Simulation summary

compound; system; theory; remark; total electron impact ionisation cross-section at 12 eV [Å²]; total electron impact ionisation cross-section at 15 eV [Å²]; total electron impact ionisation cross-section at 20 eV [Å²]; total electron impact ionisation cross-section at 30 eV [Å²]; total electron impact ionisation cross-section at 50 eV [Å²]; total electron impact ionisation cross-section at 70 eV [Å²]
gaseous WO2(OEt)2; name: diethoxodioxotungsten; binary-encounter-Bethe (BEB) theory on G0W0 levels//ωB97X-D3(BJ); not checked against measurements; 0.280; 2.10; 6.75; 13.9; 20.3; 22.2
gaseous BH3(NMe3); name: trihydrido(trimethylamine)boron; binary-encounter-Bethe (BEB) theory on G0W0 levels//ωB97X-D3(BJ); not checked against measurements; 0.462; 1.75; 5.04; 9.91; 13.8; 14.6